Computed values

2H-AgAlO$_{2}$, +1.5% biaxial strain in the (11-20) plane, other dimensions held | r²SCAN+D3(BJ) | lowest q = 0 optical phonon frequency ν$_{opt}$ (minus sign if imaginary) 54.22 cm⁻¹ | direction-averaged optical dielectric constant 5.343 | mean long-wavelength refractive index 2.312
Hf$_{2}$O$_{8}$SiTi [I$\bar{4}$m2], at 3 GPa | DD-r²SCANH | calculated direct band gap 6.603 eV
AgLaLi$_{2}$P$_{2}$ [P$\bar{3}$m1] | LDA (VWN) | calculated bandgap energy 0.33 eV
Sb4S3SeTe2 [R3m], +5.4% shear strain between [11-20] and [1-100] | PET-MAD-S 1.6+D3(BJ) (machine-learned potential) | lowest q = 0 optical phonon frequency ν$_{opt}$ (minus sign if imaginary) 14.82 cm⁻¹